DFT results

formula; symmetry; theory; remark; result
C2 N2 Te3; Pnma; HSE06+D3(BJ); -; electron effective mass 0.64 mₑ
C4H12Pb; Pnma; r²SCAN+rVV10; doubtful; reciprocal of the direction-averaged inverse hole effective mass 4.215 mₑ